DFT results

| compound | method | ΔE$_f$ referenced to the same atom in the Si crystal [eV] | reaction energy of the hop [eV] |
|---|---|---|---|
| Si⁰–Si³⁺–O pathway for silicon migration in model A of the Si(001)–SiO$_2$ interface (case 1: r_Si–Si = 2.39 Å, θ_Si–O–Si = 118°) | HSE06 (CP2K, on a learned potential's structure) | 3.68 | 0.681 |
| Ge hopping along Si¹⁺-Ge(for Si²⁺)-O at a Si(110)/SiO2 interface, model D (entry 71: Si-Si 2.49 Å, Si-O-Si 163°) | r2SCAN (VASP, relaxed, arrangements: 3, spin orbit: False) | 3.25 | -1.54 |